DFT results

Calculations on CaRh₄Ga₆ in P6̄m2 with r²SCAN yield a L* value of 81, an a* coordinate in CIELAB color space of 1, a yellowness (b*) of 0.00 and a chroma C* of 1.

With r2SCAN+rVV10, we obtain for La6AsP3S2 in C2/m a L* value of 59, an a* coordinate in CIELAB color space of -3, a yellowness (b*) of -2 and a chroma C* of 4.